DFT results

compound  case  functional  remark  E(parent bulk) − E(monoclinic P21/c bulk) [meV per cation]
substrate-free HfO$_{2}$ film with a thickness of 5 cation layers, cut parallel to the (111) plane of the polar Pca21 crystal  polar c axis, 4 NH substituting for O per face in a 45 Å² surface cell  PBEsol on r²SCAN+rVV10 geometries  not checked against measurements  60.0